{"compound": "monoclinic Ag₂Mn₂AlS₆", "space_group": "C2/m", "system": "calculated at 300 K", "method": "r²SCAN", "100 × F_cubic/F_harmonic at classical thermal displacements": 23, "percentage share of four-phonon interactions in the scattering of heat-conducting phonons": 22, "100 × κC/(κP + κC)": 36}